Computed values

optB88-vdW//rev-vdW-DF2 gives CH3CNHCH(a) → CH3CNHC(a) + H(a) on the Ru(0001) facet (remark: not checked against measurements) an energy of reaction with all species adsorbed separately of -0.12 eV.

optB88-vdW//r2SCAN+rVV10 gives the reaction O-H* + Ru(EtCp)2 → O-Ru(EtCp)* + EtCpH (Ru(EtCp)2 = bis(ethylcyclopentadienyl)ruthenium) at a full inhibitor layer of pivalic acid (bound by tBuCOOH + OH* → C5H9O2* + H2O; 2.8 per nm²), less one molecule per cell, on amorphous SiO2 with 4.1×10¹⁴ OH/cm² (1.45 nm² cell) (remark: not checked against measurements; one patch of a glass that a learned potential made; the slab has a lower form) a reaction energy before product desorption, relative to the separated reactants of 0.01 eV.

optB88-vdW//rev-vdW-DF2 gives CH3OH(a) → CH3O(a) + H(a) on the Mo(321) facet (remark: not checked against measurements) an energy of reaction with all species adsorbed separately of -1.78 eV.

optB88-vdW//rev-vdW-DF2 predicts that the reaction H2O2* → 2 OH* on Rh(111) (remark: not checked against measurements) has an energy of reaction with all species adsorbed separately of -2.83 eV.